Simulation summary

IrPdGe (P4/nmm) / WC / N(E) within ~0.2 eV of EF: 0.656 states/eV per atom
(100)-oriented orthorhombic Na5InO4 surface (No. 59), 11.0 Å thin film / HSE / mean nearest-neighbour distance: 2.156 Å / film thickness (nucleus to nucleus): 10.81 Å / min. internuclear distance: 2.016 Å